DFT results

- a-SiO$_{2}$ slab with 4.1 surface OH per nm², reaction O-H* + HfCl4 → O-HfCl3* + HCl at a full inhibitor layer of (dimethylamino)dimethyl(octyl)silane (bound by SiMe2(nOct)(NMe2) + H* → SiC10H23* + C2H7N; 2.8 per nm²), less one molecule per cell,, cell footprint 1.45 nm²: HSE06-D3(BJ)//r²SCAN+rVV10 (remark: not checked against measurements; one patch of a glass that a learned potential made; the reference layer relaxed to a lower form; the slab has a lower form) reaction energy from the separated reactants to the adsorbed products -0.27 eV
- aminated m-HfO$_{2}$(001) (3.8 μ-NH$_{2}$ and 3.8 μ-OH per nm²), reaction C4H9S* + H* → BuSH at a full inhibitor layer of butanethiol (bound by BuSH + NH2* → C4H9S* + NH3; 3.8 per nm²), cell footprint 1.06 nm²: ωB97M-V//r²SCAN+rVV10 (remark: r2SCAN+rVV10 missed its lab check on layers' densities and losses; the slab has a lower form) reaction energy excluding product desorption 0.60 eV, reaction energy including product desorption 1.98 eV, desorption energy E$_{des}$ of the gas-phase product 1.38 eV
- TiN(111) capped with a complete NH layer in place of the next N layer, reaction N-H* + MoOCl4 → N-MoCl4(OH)*, cell footprint 0.93 nm²: optB88-vdW//r²SCAN+rVV10 (remark: not checked against measurements) reaction energy from the separated reactants to the adsorbed products -1.12 eV
- bare W(110), reaction Si(OH)(OtBu)3 → Si(OH)(OtBu)2* + OtBu* (Si(OH)(OtBu)3 = tris(tert-butoxy)(hydroxy)silane) at a full inhibitor layer of (dimethylamino)trimethylsilane (bound by SiMe3(NMe2) → SiC5H14N* + ½ H2; 2.0 per nm²), less one molecule per cell,, 1.48 nm² cell: r²SCAN+rVV10 (remark: not checked against measurements) reaction energy from the separated reactants to the adsorbed products -0.35 eV